Computed values

LaZrSi (P4/nmm) | optB86b-vdW | formation energy per atom -0.61 eV/atom
Cd5SSeTe3 (R3m, no. 160), -1.6% uniaxial strain along [0001] | r²SCAN | E_strained − E_unstrained 1.404 meV per atom | longitudinal stress in uniaxial tension (+) or compression (−) -0.875 GPa
SnSi3 (P3m1, no. 156) | AM05 | volume per atom 23.4 Å^3/atom
Mg3Sc4Ir (P4/mmm, no. 123) | HSE | calculated band gap E_g 0.00 eV